| compound | symmetry | functional | Cu 3d orbital occupancy per atom | Cu 3d-band center vs. VBM (occupied states) [eV] | Se 4p orbital occupancy per atom | Se 4p-band center vs. VBM (occupied states) [eV] |
|---|---|---|---|---|---|---|
| Cu₂SrSe₂ | I4/mmm, no. 139 | r²SCAN | 9.8 | -2.07 | 5.2 | -3.67 |